Relaxed structures from a DFT study of W substituting for Ti at the coincidence interface of C54 TiSi2(001) with bcc Ta(110)

They can include metastable forms and reference structures, such as a clean host or a free molecule. Learned potentials proposed many of the starting structures, and made any amorphous part.

A slab (Si72Ta60Ti35W), relaxed in r2SCAN with the first 33 atoms held:
168
Lattice="7.1153 4.1324 0 -7.2 12.3972 0 0 0 33.49" pbc="T T F"
Ta 2.035 4.507 12.971
Ta -0.79 9.544 13.303
Ta -2.353 11.867 13.297
Ta -1.022 14.981 13.343
Ta 0.564 1.54 13.354
Ta 3.406 1.986 13.377
Ta -0.773 4.052 13.422
Ta 4.842 4.965 13.412
Ta -2.115 6.433 13.356
Ta 0.659 7.025 13.376
Ta 3.507 7.469 13.354
Ta -3.633 8.828 13.431
Ta 0.491 12.584 13.43
Ta 2.095 10.055 13.56
Ta -5.242 11.346 13.56
Si 4.44 3.232 15.46
Si -0.367 5.791 15.47
Si -2.848 10.268 15.456
Si -0.292 11.151 15.455
Si 2.057 1.671 15.593
Ti 2.036 4.512 15.587
Si -3.042 7.256 15.608
Si 2.013 7.353 15.588
Si -0.079 14.169 15.589
Si -0.278 2.968 15.663
Ti 6.833 4.409 15.73
Si 4.355 6.055 15.655
Ti -0.439 8.493 15.702
Ti 4.353 8.743 15.731
Ti -2.695 12.928 15.699
Ti 1.993 12.774 15.815
Si 1.973 9.988 16.05
Si -5.097 11.433 16.051
Ta 1.314 2.972 6.507
Ta 4.163 3.527 6.511
Ta -0.099 5.486 6.513
Ta 2.75 6.041 6.508
Ta 5.59 6.573 6.518
Ta -1.557 7.955 6.532
Ta 1.311 8.522 6.531
Ta 4.16 9.089 6.517
Ta -2.995 10.424 6.543
Ta -0.142 10.983 6.543
Ta 2.704 11.539 6.54
Ta -4.447 12.887 6.529
Ta -1.579 13.453 6.53
Ta 1.274 14.001 6.538
Ta -0.18 16.454 6.515
Ta 0.605 1.456 8.72
Ta -0.817 3.963 8.709
Ta 2.033 4.507 8.686
Ta 4.882 5.051 8.707
Ta -2.239 6.445 8.747
Ta 0.606 7.007 8.72
Ta 3.459 7.557 8.721
Ta -0.834 9.474 8.749
Ta -2.303 11.934 8.747
Ta -3.742 14.402 8.718
Ta -0.898 14.964 8.743
Ta -3.698 8.911 8.771
Ta 2.022 10.036 8.767
Ta -5.159 11.373 8.764
Ta 0.561 12.497 8.77
Ta 1.278 2.922 10.995
Ta 4.162 3.523 11.012
Ta 6.998 4.079 11.043
Ta -0.097 5.489 11.016
Ta 2.787 6.09 10.993
Ta 5.591 6.574 11.049
Ta -1.533 7.944 11.043
Ta 4.183 9.068 11.049
Ta -1.605 13.463 11.037
Ta 1.333 8.558 11.071
Ta -3.013 10.414 11.061
Ta -0.126 10.993 11.063
Ta 2.705 11.528 11.111
Ta -4.469 12.851 11.069
Ta 1.272 14.013 11.108
Si 3.287 3.853 17.741
Si 0.789 5.179 17.744
Ti 0.882 2.436 17.838
Si -1.466 3.811 17.82
Si 5.54 5.215 17.811
Ti -1.561 6.548 17.762
Ti 3.194 6.593 17.829
Si 0.837 7.953 17.814
Si -1.629 9.28 17.801
Si -1.502 12.129 17.787
Si -3.964 13.466 17.811
Ti -1.565 14.873 17.751
Si -3.9 7.97 17.903
Ti -3.851 10.693 17.945
Si -6.327 12.127 17.95
Si 0.773 13.455 17.899
Si 3.202 9.297 17.951
Ti 0.726 10.724 17.951
Si 5.649 3.847 19.944
Si -1.499 7.948 19.942
Si -1.605 13.475 19.928
Si 0.829 1.088 20.017
Ti 3.227 2.471 19.95
Si 0.895 3.868 19.969
Si -1.578 5.166 19.962
Si 3.166 5.168 19.951
Ti 0.839 6.557 19.964
Ti 5.589 6.578 19.994
Si 3.242 7.948 20.017
Si -3.963 9.306 20.026
Si 0.786 9.274 20
Ti -1.555 10.706 19.952
Ti 3.194 10.703 20.019
Si -3.908 12.138 19.987
Si 0.839 12.115 20.022
Ti 0.806 14.852 20.026
Si 2.011 3.138 22.131
Ti -0.35 4.52 22.138
Ti 4.427 4.529 22.081
Si -2.682 5.874 22.129
Si 2.053 5.903 22.138
Si -0.396 7.219 22.127
Ti -2.73 8.623 22.1
Ti 2 8.629 22.13
Si -5.082 10.032 22.121
Si -0.346 10.021 22.111
Si -2.781 11.368 22.072
Si 1.949 11.382 22.102
Ti -5.125 12.789 22.104
Ti -0.395 12.777 22.095
Si -2.728 14.186 22.051
Si -0.427 15.558 22.128
Si -0.3 1.778 22.151
Si 4.383 7.276 22.161
Si -0.123 3.122 24.248
Si 4.365 3.134 24.19
Si 4.339 5.893 24.182
Si -2.986 7.242 24.163
Si 2.01 10.073 24.245
Si -5.113 11.382 24.24
Si -0.425 11.386 24.247
Ti -2.715 12.779 24.172
Ti 1.98 12.77 24.23
Si -0.25 14.169 24.186
Si 2.177 1.719 24.274
Ti 6.825 4.509 24.332
Si -0.296 5.882 24.289
Si 1.995 7.274 24.28
Ti -0.322 8.638 24.267
Si -2.7 10.004 24.251
Ti 2.053 4.539 24.369
Ti 4.36 8.649 24.369
Si -1.496 2.665 26.07
Si -1.884 6.621 26.095
W -1.551 14.778 26.141
Si 2.451 8.848 26.291
Si 3.447 3.646 26.449
Ti 3.207 6.422 26.387
Ti 0.595 6.927 26.395
Si -1.626 9.269 26.386
Ti -3.87 10.674 26.385
Ti 0.72 10.73 26.405
Si -6.225 11.78 26.403
Si -1.538 12.201 26.4
Si -3.764 13.445 26.433
Ti 0.998 2.179 26.453
Si -4.131 8.023 26.514
Si 0.761 13.406 26.454
Si 1.482 4.605 27.133
Si 6.13 4.661 27.053

A slab (Si72Ta60Ti35W), relaxed in r2SCAN with the first 33 atoms held:
168
Lattice="7.1153 4.1324 0 -7.2 12.3972 0 0 0 33.49" pbc="T T F"
Ta 2.035 4.507 12.971
Ta -0.79 9.544 13.303
Ta -2.353 11.867 13.297
Ta -1.022 14.981 13.343
Ta 0.564 1.54 13.354
Ta 3.406 1.986 13.377
Ta -0.773 4.052 13.422
Ta 4.842 4.965 13.412
Ta -2.115 6.433 13.356
Ta 0.659 7.025 13.376
Ta 3.507 7.469 13.354
Ta -3.633 8.828 13.431
Ta 0.491 12.584 13.43
Ta 2.095 10.055 13.56
Ta -5.242 11.346 13.56
Si 4.44 3.232 15.46
Si -0.367 5.791 15.47
Si -2.848 10.268 15.456
Si -0.292 11.151 15.455
Si 2.057 1.671 15.593
Ti 2.036 4.512 15.587
Si -3.042 7.256 15.608
Si 2.013 7.353 15.588
Si -0.079 14.169 15.589
Si -0.278 2.968 15.663
Ti 6.833 4.409 15.73
Si 4.355 6.055 15.655
Ti -0.439 8.493 15.702
Ti 4.353 8.743 15.731
Ti -2.695 12.928 15.699
Ti 1.993 12.774 15.815
Si 1.973 9.988 16.05
Si -5.097 11.433 16.051
W -0.876 14.955 4.86
Ta 4.192 3.511 6.385
Ta 1.249 14.021 6.421
Ta 1.27 2.979 6.467
Ta -0.098 5.494 6.507
Ta 2.721 6.072 6.484
Ta 5.515 6.629 6.484
Ta -1.548 7.949 6.524
Ta 1.311 8.519 6.528
Ta 4.168 9.088 6.514
Ta -2.94 10.412 6.501
Ta -0.057 10.93 6.514
Ta 2.748 11.511 6.513
Ta -4.433 12.884 6.482
Ta 7.048 4.175 6.589
Ta -1.601 13.343 6.605
Ta -0.811 3.967 8.708
Ta 2.041 4.502 8.653
Ta 4.875 5.058 8.682
Ta 0.612 7.005 8.727
Ta 3.461 7.561 8.726
Ta -3.7 8.913 8.738
Ta -5.157 11.366 8.738
Ta 0.572 12.492 8.745
Ta -3.737 14.406 8.692
Ta 0.621 1.495 8.764
Ta -2.235 6.447 8.753
Ta -0.832 9.469 8.75
Ta 2.029 10.033 8.769
Ta -2.317 11.895 8.787
Ta -0.898 14.967 8.831
Ta 1.293 2.937 10.992
Ta 4.174 3.518 11.001
Ta -0.101 5.491 11.021
Ta 2.792 6.085 10.987
Ta 5.598 6.578 11.046
Ta -1.523 7.942 11.046
Ta 4.181 9.072 11.05
Ta -1.606 13.453 11.042
Ta 6.997 4.084 11.052
Ta 1.338 8.556 11.072
Ta -3.022 10.397 11.06
Ta -0.128 10.995 11.056
Ta 2.707 11.533 11.101
Ta -4.471 12.851 11.058
Ta 1.262 14.018 11.1
Si 3.286 3.848 17.745
Si 0.792 5.174 17.743
Ti 0.88 2.431 17.833
Si -1.466 3.813 17.814
Si 5.54 5.207 17.815
Ti -1.558 6.553 17.762
Ti 3.194 6.593 17.828
Si 0.838 7.958 17.81
Si -1.627 9.289 17.805
Si -1.5 12.136 17.802
Si -3.969 13.465 17.815
Ti -1.569 14.868 17.755
Si -3.9 7.978 17.906
Si 3.207 9.301 17.946
Si -6.332 12.12 17.949
Si 0.768 13.455 17.902
Ti -3.853 10.696 17.953
Ti 0.728 10.73 17.951
Ti 0.844 6.557 19.948
Si -1.506 7.956 19.939
Si 0.829 1.079 20.012
Ti 3.234 2.465 19.962
Si 5.653 3.843 19.963
Si 0.896 3.863 19.956
Si -1.579 5.168 19.954
Si 3.182 5.162 19.951
Ti 5.593 6.58 19.982
Si 3.245 7.952 20.011
Si -3.964 9.306 20.038
Si 0.791 9.276 19.99
Ti -1.565 10.712 19.967
Ti 3.19 10.708 20.013
Si -3.907 12.14 20.006
Si 0.83 12.121 20.031
Si -1.622 13.474 19.953
Ti 0.803 14.847 20.028
Si -0.301 1.776 22.114
Si 2.024 3.148 22.113
Ti -0.341 4.52 22.121
Ti 4.41 4.501 22.111
Si -2.668 5.905 22.119
Si 2.07 5.903 22.114
Si -0.385 7.224 22.106
Si 4.372 7.256 22.122
Ti -2.715 8.625 22.124
Ti 2.005 8.629 22.125
Si -5.098 10.032 22.122
Si -0.346 10.022 22.081
Si -2.776 11.394 22.114
Si 1.971 11.405 22.099
Ti -5.143 12.786 22.122
Ti -0.381 12.816 22.129
Si -2.721 14.196 22.123
Si -0.462 15.505 22.143
Si 2.075 1.793 24.227
Si -0.355 3.127 24.242
Si -0.273 5.928 24.248
Si 4.396 5.889 24.218
Si -2.92 7.247 24.238
Ti -0.268 8.671 24.215
Si 2.063 10.086 24.221
Si -5.089 11.369 24.218
Si -0.319 11.395 24.198
Ti 2.011 12.792 24.234
Ti 2.018 4.516 24.313
Ti 6.832 4.509 24.271
Si 1.993 7.243 24.291
Ti 4.352 8.64 24.316
Si -2.65 9.998 24.266
Ti -2.752 12.76 24.275
Si 4.49 3.084 24.358
Si -0.437 14.192 24.417
Si -1.849 6.212 26.099
Si -1.518 3.52 26.319
Si 5.384 5.065 26.27
Si 2.465 8.829 26.255
Ti -3.824 10.714 26.344
Si -6.15 11.877 26.299
Si -1.367 11.95 26.254
Si -4.134 13.519 26.308
Ti 0.739 2.279 26.366
Ti 3.228 6.39 26.416
Ti 0.437 7.213 26.397
Si -1.515 9.354 26.416
Ti 0.832 10.743 26.392
Si 0.844 13.44 26.434
Si 3.238 3.661 26.465
Si -4.104 8.084 26.544
Si 1.176 4.764 26.874

A slab (Si72Ta60Ti35W), relaxed in r2SCAN with the first 33 atoms held:
168
Lattice="7.1153 4.1324 0 -7.2 12.3972 0 0 0 33.49" pbc="T T F"
Ta 2.035 4.507 12.971
Ta -0.79 9.544 13.303
Ta -2.353 11.867 13.297
Ta -1.022 14.981 13.343
Ta 0.564 1.54 13.354
Ta 3.406 1.986 13.377
Ta -0.773 4.052 13.422
Ta 4.842 4.965 13.412
Ta -2.115 6.433 13.356
Ta 0.659 7.025 13.376
Ta 3.507 7.469 13.354
Ta -3.633 8.828 13.431
Ta 0.491 12.584 13.43
Ta 2.095 10.055 13.56
Ta -5.242 11.346 13.56
Si 4.44 3.232 15.46
Si -0.367 5.791 15.47
Si -2.848 10.268 15.456
Si -0.292 11.151 15.455
Si 2.057 1.671 15.593
Ti 2.036 4.512 15.587
Si -3.042 7.256 15.608
Si 2.013 7.353 15.588
Si -0.079 14.169 15.589
Si -0.278 2.968 15.663
Ti 6.833 4.409 15.73
Si 4.355 6.055 15.655
Ti -0.439 8.493 15.702
Ti 4.353 8.743 15.731
Ti -2.695 12.928 15.699
Ti 1.993 12.774 15.815
Si 1.973 9.988 16.05
Si -5.097 11.433 16.051
Ta 1.314 2.972 6.507
Ta 4.163 3.528 6.511
Ta -0.099 5.486 6.513
Ta 2.75 6.041 6.508
Ta 5.59 6.573 6.518
Ta -1.557 7.955 6.532
Ta 1.312 8.522 6.531
Ta 4.16 9.089 6.517
Ta -2.995 10.424 6.543
Ta -0.142 10.983 6.543
Ta 2.704 11.54 6.54
Ta -4.448 12.887 6.529
Ta -1.579 13.453 6.53
Ta 1.275 14.002 6.538
Ta -0.18 16.454 6.515
Ta 0.606 1.456 8.719
Ta -0.817 3.963 8.709
Ta 2.033 4.507 8.686
Ta 4.882 5.051 8.707
Ta -2.239 6.445 8.746
Ta 0.606 7.007 8.72
Ta 3.459 7.557 8.721
Ta -0.834 9.474 8.749
Ta -2.303 11.934 8.747
Ta -3.742 14.402 8.717
Ta -0.898 14.964 8.743
Ta -3.698 8.911 8.771
Ta 2.022 10.036 8.766
Ta -5.159 11.373 8.764
Ta 0.561 12.497 8.77
Ta 1.278 2.922 10.995
Ta 4.162 3.523 11.012
Ta 6.998 4.079 11.043
Ta -0.098 5.489 11.017
Ta 2.788 6.09 10.993
Ta 5.591 6.575 11.049
Ta -1.533 7.944 11.043
Ta 4.183 9.069 11.049
Ta -1.605 13.463 11.036
Ta 1.333 8.558 11.071
Ta -3.012 10.414 11.061
Ta -0.126 10.994 11.062
Ta 2.705 11.528 11.11
Ta -4.469 12.851 11.068
Ta 1.272 14.013 11.108
Si 3.285 3.847 17.743
Si 0.79 5.174 17.741
Ti 0.879 2.431 17.835
Si -1.467 3.808 17.81
Si 5.539 5.208 17.812
Ti -1.559 6.55 17.763
Ti 3.194 6.593 17.829
Si 0.837 7.955 17.81
Si -1.629 9.289 17.803
Si -1.502 12.133 17.797
Si -3.969 13.465 17.817
Ti -1.569 14.869 17.755
Si -3.901 7.972 17.905
Si 3.204 9.302 17.945
Ti 0.725 10.728 17.947
Si 0.768 13.453 17.897
Ti -3.855 10.697 17.956
Si -6.329 12.124 17.95
Si 3.173 5.161 19.944
Ti 0.841 6.556 19.948
Si -1.503 7.957 19.939
Si -1.619 13.473 19.939
Si 0.825 1.085 20.017
Ti 3.228 2.469 19.965
Si 5.647 3.847 19.951
Si 0.892 3.862 19.956
Si -1.574 5.161 19.953
Ti 5.591 6.579 19.981
Si 3.242 7.954 20.008
Si -3.961 9.302 20.039
Si 0.787 9.276 19.985
Ti -1.564 10.713 19.963
Ti 3.191 10.702 20.016
Si -3.915 12.14 20.009
Si 0.837 12.115 20.019
Ti 0.806 14.843 20.024
Si -0.307 1.787 22.128
Si 1.995 3.146 22.119
Ti -0.346 4.522 22.124
Ti 4.408 4.512 22.093
Si -2.646 5.924 22.115
Si 2.063 5.901 22.119
Si -0.391 7.224 22.097
Si 4.337 7.211 22.12
Ti -2.712 8.624 22.126
Ti 2.003 8.626 22.116
Si -5.076 10.038 22.124
Si -0.342 10.023 22.08
Si -2.786 11.393 22.115
Si 1.969 11.405 22.095
Ti -5.151 12.786 22.127
Ti -0.387 12.794 22.101
Si -2.739 14.178 22.099
Si -0.445 15.517 22.108
Si 4.356 3.119 24.232
Si 4.417 5.862 24.238
Si -2.904 7.247 24.231
Ti -0.278 8.674 24.214
Si 2.047 10.081 24.203
Si -0.365 11.389 24.215
Ti 2.023 12.775 24.236
Si -0.32 14.16 24.246
Si 2.061 1.776 24.267
Si -0.386 3.15 24.283
Ti 1.979 4.541 24.345
Ti 6.812 4.484 24.257
Si -0.315 5.929 24.259
Si 2.001 7.258 24.273
W 4.346 8.627 24.262
Si -2.65 10.011 24.268
Si -5.11 11.376 24.259
Ti -2.743 12.79 24.279
Si -1.901 6.233 26.128
Si 2.542 8.864 26.24
Si 5.509 5.126 26.329
Si -1.392 12.029 26.31
Ti -1.589 14.798 26.32
Ti 0.741 2.344 26.395
Si -1.572 3.591 26.404
Ti 3.227 6.402 26.403
Ti 0.475 7.17 26.352
Si -1.506 9.395 26.41
Ti -3.848 10.654 26.364
Ti 0.851 10.746 26.385
Si -6.2 11.938 26.385
Si -4.099 13.471 26.374
Si 0.828 13.468 26.41
Si 3.284 3.681 26.461
Si -4.087 8.042 26.535
Si 1.292 4.76 27.005

A slab (Si72Ta60Ti35W), relaxed in r2SCAN with the first 33 atoms held:
168
Lattice="7.1153 4.1324 0 -7.2 12.3972 0 0 0 33.49" pbc="T T F"
Ta 2.035 4.507 12.971
Ta -0.79 9.544 13.303
Ta -2.353 11.867 13.297
Ta -1.022 14.981 13.343
Ta 0.564 1.54 13.354
Ta 3.406 1.986 13.377
Ta -0.773 4.052 13.422
Ta 4.842 4.965 13.412
Ta -2.115 6.433 13.356
Ta 0.659 7.025 13.376
Ta 3.507 7.469 13.354
Ta -3.633 8.828 13.431
Ta 0.491 12.584 13.43
Ta 2.095 10.055 13.56
Ta -5.242 11.346 13.56
Si 4.44 3.232 15.46
Si -0.367 5.791 15.47
Si -2.848 10.268 15.456
Si -0.292 11.151 15.455
Si 2.057 1.671 15.593
Ti 2.036 4.512 15.587
Si -3.042 7.256 15.608
Si 2.013 7.353 15.588
Si -0.079 14.169 15.589
Si -0.278 2.968 15.663
Ti 6.833 4.409 15.73
Si 4.355 6.055 15.655
Ti -0.439 8.493 15.702
Ti 4.353 8.743 15.731
Ti -2.695 12.928 15.699
Ti 1.993 12.774 15.815
Si 1.973 9.988 16.05
Si -5.097 11.433 16.051
Ta 1.314 2.972 6.507
Ta 4.163 3.527 6.511
Ta -0.099 5.486 6.513
Ta 2.75 6.041 6.508
Ta 5.59 6.573 6.518
Ta -1.557 7.955 6.532
Ta 1.312 8.522 6.531
Ta 4.16 9.088 6.517
Ta -2.995 10.424 6.543
Ta -0.142 10.983 6.543
Ta 2.704 11.539 6.539
Ta -4.448 12.887 6.529
Ta -1.579 13.453 6.53
Ta 1.275 14.001 6.538
Ta -0.18 16.454 6.515
Ta 0.605 1.456 8.72
Ta -0.818 3.963 8.709
Ta 2.032 4.506 8.686
Ta 4.882 5.051 8.707
Ta -2.239 6.445 8.746
Ta 0.606 7.007 8.72
Ta 3.459 7.557 8.721
Ta -0.834 9.474 8.749
Ta -2.303 11.934 8.747
Ta -3.742 14.402 8.717
Ta -0.898 14.964 8.743
Ta -3.698 8.911 8.771
Ta 2.022 10.036 8.766
Ta -5.159 11.373 8.764
Ta 0.561 12.497 8.77
Ta 1.278 2.922 10.995
Ta 4.162 3.523 11.012
Ta 6.998 4.079 11.043
Ta -0.098 5.489 11.016
Ta 2.787 6.09 10.993
Ta 5.591 6.574 11.049
Ta -1.533 7.944 11.042
Ta 4.182 9.068 11.048
Ta -1.605 13.463 11.036
Ta 1.332 8.558 11.07
Ta -3.012 10.414 11.061
Ta -0.126 10.994 11.062
Ta 2.705 11.528 11.11
Ta -4.469 12.851 11.068
Ta 1.272 14.013 11.108
Si 3.284 3.846 17.745
Si 0.79 5.171 17.737
Ti 0.877 2.429 17.838
Si -1.468 3.808 17.813
Si 5.539 5.206 17.812
Ti -1.558 6.552 17.758
Ti 3.193 6.591 17.825
Si 0.838 7.956 17.804
Si -1.63 9.293 17.796
Si -1.501 12.134 17.796
Si -3.973 13.464 17.819
Ti -1.571 14.867 17.757
Si -3.899 7.976 17.906
Si 3.206 9.303 17.947
Ti 0.727 10.732 17.946
Si 0.764 13.454 17.902
Ti -3.856 10.699 17.96
Si -6.329 12.12 17.955
Si -1.572 5.166 19.949
Si 3.176 5.164 19.94
Ti 0.845 6.557 19.939
Si -1.51 7.954 19.928
Si -1.624 13.471 19.944
Si 0.827 1.08 20.024
Ti 3.228 2.467 19.968
Si 5.647 3.844 19.953
Si 0.888 3.861 19.961
Ti 5.591 6.574 19.983
Si 3.247 7.945 20.004
Si -3.971 9.305 20.044
Si 0.787 9.276 19.976
Ti -1.572 10.713 19.959
Ti 3.182 10.707 20.019
Si -3.914 12.138 20.019
Si 0.83 12.115 20.028
Ti 0.806 14.84 20.038
Si -0.304 1.775 22.137
Si 1.993 3.136 22.118
Ti -0.348 4.524 22.135
Ti 4.399 4.505 22.092
Si -2.67 5.877 22.092
Si 2.054 5.904 22.11
Si -0.381 7.229 22.072
Si 4.366 7.244 22.126
Ti -2.702 8.627 22.116
Ti 2.006 8.639 22.103
Si -0.337 10.045 22.052
Si -2.787 11.379 22.13
Si 1.971 11.423 22.123
Ti -5.149 12.773 22.138
Ti -0.399 12.795 22.114
Si -2.745 14.173 22.108
Si -0.45 15.526 22.116
Si -5.073 10.026 22.151
Si 4.347 3.133 24.242
Si 4.426 5.878 24.226
Si -0.346 5.962 24.227
Si -2.869 7.207 24.196
Si 2.043 7.266 24.231
Ti -0.251 8.689 24.159
Si 2.089 10.087 24.22
Si -0.356 11.397 24.225
Si -0.354 14.171 24.241
Si 2.051 1.776 24.265
Si -0.386 3.14 24.288
Ti 1.98 4.539 24.312
Ti 6.82 4.476 24.293
Ti 4.366 8.63 24.326
Si -2.631 9.968 24.28
Si -5.098 11.368 24.279
Ti -2.754 12.782 24.297
Ti 2.04 12.773 24.315
Si -1.844 6.225 26.202
W 0.47 7.233 26.221
Si 5.459 5.112 26.321
Si 2.484 8.855 26.277
Si -1.454 11.95 26.32
Ti -1.619 14.822 26.339
Ti 0.771 2.36 26.398
Si -1.518 3.575 26.407
Si 3.222 3.756 26.439
Ti 3.217 6.439 26.392
Si -3.793 7.848 26.442
Ti -3.822 10.569 26.351
Ti 0.825 10.713 26.376
Si -6.122 11.927 26.416
Si -4.091 13.517 26.381
Si 0.64 13.485 26.386
Si -1.432 9.085 26.456
Si 1.148 4.859 26.923

A slab (Si72Ta60Ti35W), relaxed in r2SCAN with the first 33 atoms held:
168
Lattice="7.1153 4.1324 0 -7.2 12.3972 0 0 0 33.49" pbc="T T F"
Ta 2.035 4.507 12.971
Ta -0.79 9.544 13.303
Ta -2.353 11.867 13.297
Ta -1.022 14.981 13.343
Ta 0.564 1.54 13.354
Ta 3.406 1.986 13.377
Ta -0.773 4.052 13.422
Ta 4.842 4.965 13.412
Ta -2.115 6.433 13.356
Ta 0.659 7.025 13.376
Ta 3.507 7.469 13.354
Ta -3.633 8.828 13.431
Ta 0.491 12.584 13.43
Ta 2.095 10.055 13.56
Ta -5.242 11.346 13.56
Si 4.44 3.232 15.46
Si -0.367 5.791 15.47
Si -2.848 10.268 15.456
Si -0.292 11.151 15.455
Si 2.057 1.671 15.593
Ti 2.036 4.512 15.587
Si -3.042 7.256 15.608
Si 2.013 7.353 15.588
Si -0.079 14.169 15.589
Si -0.278 2.968 15.663
Ti 6.833 4.409 15.73
Si 4.355 6.055 15.655
Ti -0.439 8.493 15.702
Ti 4.353 8.743 15.731
Ti -2.695 12.928 15.699
Ti 1.993 12.774 15.815
Si 1.973 9.988 16.05
Si -5.097 11.433 16.051
Ta 1.314 2.972 6.507
Ta 4.163 3.527 6.511
Ta -0.099 5.486 6.513
Ta 2.75 6.041 6.508
Ta 5.59 6.573 6.518
Ta -1.557 7.956 6.532
Ta 1.311 8.522 6.531
Ta 4.159 9.089 6.517
Ta -2.995 10.424 6.543
Ta -0.142 10.984 6.543
Ta 2.704 11.54 6.54
Ta -4.448 12.887 6.529
Ta -1.58 13.453 6.53
Ta 1.274 14.002 6.538
Ta -0.181 16.454 6.515
Ta 0.605 1.457 8.72
Ta -0.818 3.963 8.709
Ta 2.032 4.507 8.686
Ta 4.882 5.051 8.708
Ta -2.239 6.445 8.746
Ta 0.606 7.007 8.72
Ta 3.459 7.557 8.721
Ta -0.834 9.474 8.749
Ta -2.303 11.934 8.747
Ta -3.742 14.402 8.718
Ta -0.898 14.964 8.742
Ta -3.698 8.911 8.771
Ta 2.022 10.036 8.766
Ta -5.159 11.373 8.764
Ta 0.56 12.497 8.77
Ta 1.278 2.922 10.995
Ta 4.162 3.523 11.012
Ta 6.998 4.079 11.043
Ta -0.098 5.489 11.016
Ta 2.787 6.09 10.993
Ta 5.591 6.574 11.049
Ta -1.533 7.944 11.043
Ta 4.182 9.068 11.049
Ta -1.605 13.463 11.037
Ta 1.332 8.558 11.071
Ta -3.012 10.414 11.061
Ta -0.126 10.993 11.062
Ta 2.705 11.528 11.111
Ta -4.469 12.851 11.068
Ta 1.272 14.013 11.108
Si 3.285 3.852 17.743
Si 0.792 5.18 17.744
Ti 0.88 2.435 17.836
Si -1.464 3.818 17.815
Si 5.543 5.213 17.808
Ti -1.558 6.553 17.764
Ti 3.197 6.596 17.829
Si 0.839 7.954 17.813
Si -1.63 9.283 17.808
Si -1.506 12.128 17.795
Si -3.969 13.464 17.814
Ti -1.571 14.869 17.751
Si -3.9 7.971 17.907
Ti 0.723 10.724 17.948
Si -6.334 12.123 17.947
Si 0.767 13.45 17.895
Si 3.204 9.303 17.95
Ti -3.857 10.693 17.955
Si 5.644 3.849 19.945
Si 3.175 5.167 19.949
Si -1.503 7.951 19.948
Si -1.625 13.471 19.929
Si 0.833 1.081 20.009
Ti 3.227 2.469 19.956
Si 0.89 3.867 19.962
Si -1.576 5.172 19.963
Ti 0.845 6.563 19.964
Ti 5.591 6.58 19.977
Si 3.257 7.95 20.016
Si -3.966 9.305 20.044
Si 0.792 9.28 19.994
Ti -1.566 10.71 19.964
Ti 3.197 10.705 20.026
Si -3.918 12.138 20.006
Si 0.838 12.11 20.02
Ti 0.805 14.839 20.016
Si -0.302 1.781 22.101
Si 2.007 3.147 22.116
Ti -0.336 4.529 22.132
Ti 4.418 4.514 22.098
Si -2.658 5.902 22.138
Si 2.081 5.915 22.131
Si -0.382 7.24 22.127
Si 4.374 7.244 22.144
Ti -2.721 8.625 22.129
Ti 2.013 8.626 22.113
Si -5.087 10.036 22.133
Si -0.345 10.023 22.091
Si -2.805 11.378 22.108
Si 1.955 11.4 22.105
Ti -5.157 12.774 22.126
Ti -0.403 12.788 22.083
Si -2.748 14.168 22.087
Si -0.453 15.499 22.091
Si -0.312 3.113 24.246
Si 4.371 3.102 24.233
Ti 6.811 4.474 24.204
Si 2.117 10.055 24.19
Si -0.473 11.428 24.183
Ti 1.993 12.775 24.244
Si -0.335 14.154 24.241
Si 2.079 1.773 24.251
Ti 2.036 4.542 24.332
Si -0.243 5.931 24.278
Si 4.477 5.871 24.262
Si -2.914 7.254 24.252
Si 2.007 7.273 24.3
Ti 4.392 8.625 24.349
Ti -0.3 8.703 24.259
Si -2.723 10.002 24.292
Si -5.174 11.371 24.293
Ti -2.772 12.779 24.25
Si -1.808 6.272 26.104
W 0.772 10.647 26.132
Si 2.525 8.866 26.331
Ti 0.838 2.361 26.411
Si -1.44 3.479 26.354
Si 5.634 5.017 26.396
Ti 3.282 6.437 26.41
Ti 0.511 7.252 26.419
Ti -3.946 10.614 26.413
Si -6.37 12.05 26.401
Si -1.495 12.021 26.394
Si 0.682 13.317 26.432
Si -4.074 13.452 26.352
Ti -1.613 14.724 26.362
Si 3.298 3.696 26.454
Si -1.525 9.54 26.512
Si -4.292 8.007 26.611
Si 1.286 4.801 26.958
